Computed values

Compound & Space group & Case & Theory & Volume per atom [Å^3/atom] \\
\hline
Y3GaAl2N6 & P3m1 & - & r2SCAN & 14.4 \\
Hg2Zn3S2Te3 & Imm2 & +2% uniaxial strain along [100] & PBEsol & 26.8 \\